DFT results

m-HfO2, C_O–Sn_Hf, charge +1, spin 1/2, on the O site with 3 Hf at a mean 2.08 Å, about C1 symmetry, nucleus: Sn with 5 O at 2.06 to 2.19 Å and 1 C at 2.14 Å, part of the defect, 2.14 Å from the atom with the most spin
functional: DD-PBE0 on HSE06 geometries
remark: this charge is never the stable one; the isotropic part lacks core polarization
isotropic component of the tin-119 hyperfine tensor: 722 MHz
anisotropic part (A∥ − a)/2 of the ¹¹⁹Sn hyperfine interaction: 9.19 MHz

splitting of surface-bound SiH3N(CH3)2 into adsorbed SiH2N(CH3)2 and one hydrogen adatom on the silicon-terminated (10-12) face of NbSi2 precovered with 16.3 fluorine atoms per square nanometer, surface cell area 1.53 nm²
functional: harmonic transition-state theory on r²SCAN+rVV10//rev-vdW-DF2
remark: the same calculation in rev-vdW-DF2 missed its lab check on clean surfaces' barriers; the layer has a lower arrangement that the search missed; the surface itself rearranges; the layer rearranges into a higher form than its reference, and a lower one may exist; may include a further rebuilding of the surface; may be too fast, as any rise to the separated fragments isn't counted
log10 of the reactive sticking coefficient at 300 °C, neglecting site blocking by the layer: -7.0

beta-Ga2O3, Bi_Ga, Ga sublattice position coordinated by 6 O atoms, mean separation 2.00 Å, total spin magnetization 0 μB (charge state +2), 1 μB (charge state +1)
functional: HSE06
remark: such values missed their lab check
reorganisation energy λ for q = +2, starting at the q = +1 equilibrium geometry: 1.19 eV
dimensionless Huang–Rhys coupling constant S for the defect relaxing in charge state +2 from its charge +1 geometry: 24
effective phonon energy ħΩ in charge state +2, along the +2/+1 configuration coordinate: 44 meV
reorganisation energy λ for q = +1, starting at the q = +2 equilibrium geometry: 1.24 eV
dimensionless Huang–Rhys coupling constant S for the defect relaxing in charge state +1 from its charge +2 geometry: 27
effective phonon energy ħΩ in charge state +1, along the +2/+1 configuration coordinate: 41 meV

OSG network (SiCOH) of composition Si22C22O33H66 with as many CH3 groups as silicon atoms, reaction Si-O + CH3OH → Si-OCH3 + H-O of one molecule with one Si-O bond, lowest identified by screening such bonds
functional: r²SCAN+rVV10
remark: this method missed its lab check on reaction energies; the glass is a bond-switching model
reaction energy relative to the gas-phase molecule and the pristine glass (negative = exothermic): -0.46 eV

fluorinated cubic bixbyite Y2O3(111) with F density 9.3 nm⁻², etch step *YF3 + *O + HF(g) + HF(g) → *YF3-F + *O-H + HF(g) (HF splitting its H-F bond over YF3 and O, with a second HF as the proton's relay), 1.94 nm² surface cell
functional: rev-vdW-DF2//r²SCAN+rVV10
remark: not checked against measurements; the surface has many forms, and lower ones may exist
activation energy from the adsorbed state: 0.97 eV
ΔE‡ measured from the separated reactants: -0.37 eV
ΔE‡_rev (adsorbed products → TS): 0.50 eV

Al8SbAs7 [F-43m], Mo_i, ordered alloy, elemental reference states for all atomic chemical potentials
functional: HSE06
remark: a lower state may be missing; a hybrid suits this metal reservoir poorly; not checked against measurements
formation energy with the Fermi level at midgap: 2.56 eV
preferred defect charge q with the electron chemical potential at mid-gap: 1 e
formation energy (charge +2, Fermi level at VBM): 1.48 eV
formation energy (charge +1, Fermi level at VBM): 1.73 eV
formation energy (charge 0, Fermi level at VBM): 2.66 eV

a shorted capacitor of polar (Pca21) HfO2 (001) between W(110) electrodes, 8 cation planes thick, bcc W strained to fit the film, abrupt single-domain model, polarization counted from cubic fluorite, with 1/2 H added for each outermost cation at its top interface, polarized toward the top interface
functional: RPBE on r²SCAN+rVV10 geometries
remark: not checked against measurements
Ez in the film (+z along the out-of-plane polarization): 1.8 MV/cm

α-cristobalite SiO2(101) with 4.9 single silanols per nm², band of the O-C stretch of CH3 bonded to O (mixed with the Si-O stretch of O bonded to C and Si; 3 modes per cell) at the reacting site after the step O-H* + Si(nPr)(OMe)3 → O-Si(OMe)3* + C3H8, 1.6 nm² cell
functional: r²SCAN+rVV10
remark: the product may have lower forms
average length of the bonds undergoing the stretching vibration: 1.435 angstrom
bond-projected interatomic force constant in Cartesian coordinates: 19.8 eV/Å²
contribution of the assigned motion to the band: 64 %

CF2CCHC(CF2)OH* → CF2CCHC(CF2)O* + H* on Al/Cu-terminated θ-CuAl2(101)
functional: optB88-vdW//rev-vdW-DF2
remark: not checked against measurements
ΔE_rxn (species adsorbed separately): -0.97 eV

splitting of surface-bound SiH2I2 into adsorbed SiH2I and one iodine adatom on the silicon-terminated (110) face of Mo3Si precovered with 8.9 chlorine atoms per square nanometer, surface cell area 1.35 nm²
functional: rev-vdW-DF2
remark: this method missed its lab check on clean surfaces' barriers; the layer rearranges into a higher form than its reference, and a lower one may exist
activation energy of the reverse reaction from the separately adsorbed products: 1.49 eV
apparent activation energy relative to the gas-phase reactant: 2.52 eV

atomic F on the Nb(110) surface, 1.6 F atoms/nm², most stable site
functional: rev-vdW-DF2
remark: this method missed its lab check on pure metals
E_ads(F) with μ_F = E(HF, g) − ½ E(H2, g), negative if exothermic: -2.05 eV

the aqueous cleavage of the Si-O bond of Si(OH)3-OH by HF2⁻, 4 further explicit waters, etchant at 1 mol/L, associative path
functional: ωB97M-V/SMD//B3LYP-D4
remark: this method missed its lab check
complexation free energy at 25 °C (reactant complex minus separated reactants): 6.9 kJ mol⁻¹
activation free energy ΔG‡ from the isolated reactants to TS1 at 25 °C (H transfer with formation of the Si-F bond): 48.7 kJ mol⁻¹
Gibbs energy change from the separated reactants to the first intermediate (adduct) at 25 °C: 31.6 kJ mol⁻¹
G(INT2, adduct) − G(separated reactants) at 25 °C: 19.6 kJ mol⁻¹
G(TS3, Si-O breaking) − ΣG(isolated reactants) at 25 °C: 22.0 kJ mol⁻¹
ΔGPC relative to isolated reactants (T = 25 °C): -3.7 kJ mol⁻¹

4H-SiC [P63mc], Mg on Si's site next to Ti on Si's site, 4H polytype, charge 0, spin 1, on the quasi-cubic site of Si and the quasi-cubic site of Si, about C1 symmetry, nucleus: Ti with 4 C at 1.91 to 2.03 Å, part of the defect, 4.98 Å from the atom with the most spin
functional: r²SCAN on HSE06 geometries
remark: not checked against measurements; the ground state is unsure; the sign means little, as η is near 1
e²qQ/h of ⁴⁷Ti: -17.4 MHz

LiF [Fm-3m], under uniaxial tension along [110], all other stress components relaxed
functional: HSE06 on r²SCAN geometries
remark: the same calculation in r2SCAN missed its lab check; in r2SCAN an instability sets in before the peak
ideal tensile strength estimated at the r2SCAN peak strain: 12.7 GPa

Si vacancy with added 2 H near the interface of nitrided SiO2 on 4H-SiC(11-20), 2.2 Å into the 4H-SiC from interface 1
functional: HSE06
remark: one site in one model
total spin magnetization in charge state +1: 1 Bohr magnetons
largest Hirshfeld atomic magnetic moment, on C, in charge state +1: 0.59 Bohr magnetons

Al3Ir [P63/mmc], N_i–Vac_Ir
functional: r2SCAN
remark: the lattice has imaginary phonons in one or more functionals; a host atom left its site as it relaxed; may depend on the cell's size
defect relaxation volume (192-site supercell): -3.1 Å3
separation between the defect atom and its nearest Al neighbour: 1.89 angstrom
separation between the N defect and the vacancy center: 2.14 angstrom